DFT results

TiW7 (P4/mmm) was studied in DFT (r2SCAN), where its formation energy equals -0.1 eV per atom.